Computed values

With PET-OMat-S+D3(BJ) (machine-learned potential), we obtain for ordered Hg0.2Zn0.5Cd0.3S0.2Te0.8 (P1) a speed of sound (shear waves, polycrystal) of 1.725 km s⁻¹ and an elastic Debye temperature θD of 187.0 K.